Simulation summary

Task: estimate the HSE06 result for Zn3Hg2Se2Te3 (Cm, no. 8).
Answer: formation energy from the elements -0.52 eV atom⁻¹